Computed values

Q: What does r²SCAN give for the (101) surface of Nb2N3 (space group P-4m2)?
A: The surface energy per unit area is 1.64 J/m².

Task: estimate the r²SCAN result for NiPt7 (space group P-43m).
Answer: density 19.89 g/cm³, E_compound − E_competing phases 9 meV atom⁻¹, E_coh 5.60 eV atom⁻¹ and electronic DOS g(E_F) 0.98 per eV per atom

Q: What does r²SCAN, without spin-orbit coupling, at 300 K give for Rb2K2Bi2Si2O7(CO3)2 (space group C2)?
A: The electron density-of-states effective mass is 0.98 m0 and the density of states effective mass of holes m_dh is 3.92 m0.

Task: estimate the r²SCAN+rVV10 result for the LaAl3Te6(201) surface (space group P4/ncc) (remark: perhaps lowered by a distortion).
Answer: surface energy per unit area 0.42 J/m²

Task: estimate the r²SCAN+U result for BiMg16ScO19 (space group P21/m).
Answer: density 4.07 g/cm³ and E_compound − E_competing phases 33 meV atom⁻¹

Task: estimate the r²SCAN0 result for SrPd7BrF15 (space group R3) (remark: the magnetic order is undecided).
Answer: net spin moment 0.08 μB per atom

Task: estimate the band alignment (HSE06, as a correction to r²SCAN+rVV10) result for the (010) surface of Li3InSiSe5 (space group Pna21) (against: water) (remark: from the mean of two faces 0.3 eV apart).
Answer: band-edge margin for hydrogen production at pH 7 with the HSE06 hybrid functional 0.34 eV, OER driving force of photogenerated holes at pH 7 from HSE06 1.52 eV and min(HER margin, OER margin) at pH = 7 (HSE06, most stable surface) 0.34 eV

Task: estimate the a learned potential (on structures that it relaxed and DFT didn't) result for sodalite-type ZnO (ion: O, by: vacancy, directions: 3).
Answer: O vacancy migration barrier for 3D diffusion (machine-learning potential) 1.41 eV